Computed values

amorphous In-Ga-Zn-O (In:Ga:Zn = 1:1:4), O atom (bonded to 1 In, 1 Ga and 1 Zn at 1.83 to 2.09 Å), quenched sample no. 6, free of defects; r2SCAN with semicore states (remark: such values missed their lab check; a learned potential made the glass); NQCC C_Q for ¹⁷O: 5.44 MHz